C₉H₁₁Cl₂NO₂ (C2/m)
functional: r2SCAN+rVV10
avg. Bader charge (C): 0.36 e
avg. Bader charge (H): 0.09 e
avg. Bader charge (O): -1.18 e
avg. Bader charge (N): -1.32 e
avg. Bader charge (Cl): -0.27 e

Mn₃Ni₂ (P4/mmm)
functional: r2SCAN
avg. Bader charge (Mn): 0.41 e
avg. Bader charge (Ni): -0.61 e

Mg2Zn5 (Ibam)
functional: r2SCAN
avg. Bader charge (Mg): 1.55 e
avg. Bader charge (Zn): -0.62 e

C₈H₅Cl₂NO (P2₁/c)
functional: r2SCAN+rVV10
avg. Bader charge (C): 0.27 e
avg. Bader charge (H): 0.17 e
avg. Bader charge (O): -1.23 e
avg. Bader charge (N): -1.35 e
avg. Bader charge (Cl): -0.20 e